Computed values

| formula | space group | functional | density [g/cc] | decomposition energy (negative if stable) [meV per atom] | atomisation energy per atom [eV per atom] | DOS at E_F [per eV per atom] |
|---|---|---|---|---|---|---|
| trigonal Te21 Zr19 | P31m, trigonal | r2SCAN | 7.23 | 27 | 4.92 | 0.29 |